Ca1 Pb1 Tl2 (space group P4/mmm); r2SCAN, for its lowest face; specific surface energy 0.45 J/m^2; work function Φ 3.61 eV